DFT (r2SCAN) predicts that the (105) surface of orthorhombic UAl₄ (Imma) has a γ_surf of 1.4 J/m^2.
r2SCAN+rVV10, against HSE06's band edges predicts that Na_Pb in monoclinic K₂Pb₃I₈ (C2/m) has a defect acceptor level above the valence band edge of 0.84 eV and a depth ΔE of the deepest defect level from the closer of Ec and Ev of 0.84 eV.
hybrid DFT (HSE06) gives Na2ZnS2 (Ibam) a calculated direct band gap of 3.66 eV.
r2SCANh predicts that triclinic Ti₇Si(CO₃)₁₆ (P-1) has a ρ of 2.73 g/cm3.
DFT (r2SCAN) gives the (103) surface of tetragonal GdMn₂Ge₂ (I4/mmm) (remark: on (103), N next to Gd and Mn, H to Ge and Mn) an E_ads(dissociated NH₃, adjacent fragments, r2SCAN) of -0.70 eV.
r2SCAN+rVV10 gives monoclinic KNa₃WO₅ (C2/m) a net magnetic moment μ of 0.0 μ_B/atom.
DFT (r2SCAN) predicts that Cu2CdSiTeS3 (Cm) has a cell volume per atom of 21 Å³ per atom.
DFT (r2SCAN) gives the (110) surface of monoclinic ScZn₁₁Al (C2/m) (slab: large) an Ead of Cl using r²SCAN of -1.82 eV, an adsorption energy of OH calculated with the r²SCAN functional of -1.59 eV and a r2SCAN adsorption energy of Cl relative to that of OH of -0.222 eV.